Computed values

* Si3B3O9N (No. 188): G0W0 from r2SCAN theoretical least direct gap by G0W0 with spin-orbit coupling 8.00 eV, theoretical excess of the least direct gap over the band gap by G0W0 with spin-orbit coupling 0.00 eV